{"formula": "CeRhAl₄Si₂", "sg": "P4/mmm", "xc": "r2SCAN meta-GGA", "remark": "the magnetic order is undecided", "magnetic moment [μB per atom]": 0.0}
{"formula": "KOH·4H₂O", "sg": "P1", "xc": "r2SCAN+rVV10", "magnetic moment [μB per atom]": 0.0}
{"formula": "Sr₃AlSb₃", "sg": "Pnma", "xc": "r2SCAN+rVV10", "magnetic moment [μB per atom]": 0.0}
{"formula": "Li₄Mo₅O₁₀", "sg": "P1̄", "xc": "r2SCAN+U", "magnetic moment [μB per atom]": 0.0}